Formula	Space group	Method	Remark	Mixing energy relative to Ba₂ZrTiO₆ and Sr₂ZrTiO₆ in the P4mm structure [meV atom⁻¹]
ordered Ba₀.₅Sr₀.₅Zr₀.₅Ti₀.₅O₃	Pmm2	LDA+U	doubtful: it includes the strain energy of another functional's geometry	2.578